Simulation summary

PBEsol gives SnYCsCl6 (#149) ((0001) plane strained biaxially by -2.25%) a volume per atom of 36.3 Å³/atom.
r2SCAN gives LiNaSeO4 (#82) a volume per atom of 14.7 Å³/atom.